DFT results

Q: What does transition-state theory on ωB97M-V//r2SCAN+rVV10 give for bis(2,4-dimethylpentadienyl)ruthenium adsorbed on hydroxylated m-ZrO2(-111) with 4.5 × 10¹⁴ bridging OH/cm² (supercell area of 1.33 nm²) (remark: not checked against measurements)?
A: The Ea(molecular desorption, 250 °C) in the Arrhenius rate law is 1.11 eV, the common logarithm of k_des in s⁻¹ for the molecularly adsorbed species leaving intact at 150 °C is 4.4, the common logarithm of k_des in s⁻¹ for the molecularly adsorbed species leaving intact at 250 °C is 6.9, the common logarithm of k_des in s⁻¹ for the molecularly adsorbed species leaving intact at 350 °C is 8.6 and the common logarithm of k_des in s⁻¹ for the molecularly adsorbed species leaving intact at 450 °C is 9.8.

Task: estimate the r2SCAN+rVV10 result for the etch step CF4(g) → CF2 (on 1 O) + 2 F (each on 1 Ti) (CF4 breaking its C-F bond) on clean TiO2-terminated (001) surface of tetragonal SrTiO3 (cell area 1.21 nm²).
Answer: Bader charge of the reacting Ti at the TS 2.32 e, Bader charge of the reacting O at the TS -1.15 e, Bader charge of the reacting C at the TS 2.21 e and Bader charge of the reacting F at the TS -0.58 e

Q: What does ωB97X-D3(BJ) give for gaseous Ti(allyl)Cl3 (name: (allyl)trichlorotitanium)?
A: The Ti Hirshfeld charge is 0.40 e, the allyl ligand charge (Hirshfeld) is 0.09 e, the Hirshfeld q_min(Cl) is -0.17 e and the maximum Cl partial atomic charge (Hirshfeld) is -0.15 e.

Task: estimate the LAK on r2SCAN geometries result for an O atom (neighbours Ga at 1.79 Å (which has 4 O), In at 2.13 Å (5 O), In at 2.17 Å (4 O); 2.68 Å from the defect) at an O vacancy (charge 0; the missing O was bonded to 1 In, 2 Ga and 1 Zn; nearest metals Ga at 1.5 Å, In at 1.9 Å, Zn at 2.0 Å, Ga at 2.4 Å and In at 3.2 Å) in amorphous In-Ga-Zn oxide (In:Ga:Zn = 2:1:3) (remark: such values missed their lab check; a learned potential made the glass).
Answer: ¹⁷O quadrupolar coupling constant C_Q 4.69 MHz and electric field gradient asymmetry parameter 0.67